Calculated properties

Formula	Space group	Case	Theory	Result
ordered In0.8Ga0.2As0.8Sb0.2	No. 44	(100) surface plane, 8.6 Å slab	GAM	electron affinity (EA) 3.93 eV
Pd13Pt3	No. 38	neutral He interstitial, 32-atom simulation cell	HSE12	near-Fermi-level density of states (DOS, window half-width ≈ 0.4 eV) 1.000 states/eV per atom